LiBaLaS3 (space group Pnma) by r2SCAN meta-GGA -> mean electron mass 0.81 m_e
RbNaAgCl3 (space group P2_1/m, monoclinic) by r2SCAN+rVV10 -> mean electron mass 0.63 m_e
K2Ag2TiS4 (space group C222) by r2SCAN+rVV10 -> mean electron mass 0.98 m_e
AgMnH2Cl8 (space group C2/m, monoclinic) by r2SCAN+U+rVV10 -> mean electron mass 3.10 m_e
HgInAsSe (space group R3m) by HSE06+SOC -> mean electron mass 0.03 m_e
Ba6ThO8 (space group Fm-3m, cubic) by r2SCAN meta-GGA -> mean electron mass 0.74 m_e
Ag2ZnSnTe3S (space group Cm, monoclinic) by HSE06+SOC -> mean electron mass 0.12 m_e
Sm3Ti3O8Se2 (space group P21/m) by r2SCAN+U -> mean electron mass 2.00 m_e
K4BaH6 (space group Cmcm, orthorhombic) by r2SCAN meta-GGA -> mean electron mass 0.68 m_e
RaLaF5 (space group C2/c, monoclinic) by r2SCAN meta-GGA -> mean electron mass 45.00 m_e
MgHgSi2As4 (space group I-4, tetragonal) by r2SCAN meta-GGA -> mean electron mass 0.12 m_e
RbAuH4 (space group C2/c, monoclinic) by r2SCAN meta-GGA -> mean electron mass 0.66 m_e
LiBaAcO3 (space group Cmcm, orthorhombic) by r2SCAN meta-GGA -> mean electron mass 0.62 m_e
C13H13CuN3O3 (space group P2_1, monoclinic) by r2SCAN+rVV10 -> mean electron mass 4.00 m_e
Na2Li3FeO4 (space group Pnnm, orthorhombic) by r2SCAN+U -> mean electron mass 14.00 m_e
TlAsO4 (space group Cmcm) by r2SCAN meta-GGA -> mean electron mass 0.29 m_e
CsNa2WBr8 (space group P-1, triclinic) by r2SCAN+U+rVV10 -> mean electron mass 2.70 m_e
Li2TlRhF6 (space group C2/c, monoclinic) by r2SCAN meta-GGA -> mean electron mass 2.70 m_e
LiPH2Se2 (space group C2/m, monoclinic) by r2SCAN+rVV10 -> mean electron mass 0.49 m_e
RbMnPS4 (space group I4/mcm) by r2SCAN+rVV10 -> mean electron mass 1.40 m_e
BaSb (space group P-62m, hexagonal) by r2SCAN+rVV10 -> mean electron mass 0.22 m_e
SmGdO2S (space group P3m1, trigonal) by r2SCAN meta-GGA -> mean electron mass 0.84 m_e
Ca4ZnCoSi4O14 (space group P-4, tetragonal) by r2SCAN+U -> mean electron mass 0.49 m_e
Li3AgAt4 (space group I-42m) by r2SCAN+rVV10 -> mean electron mass 0.25 m_e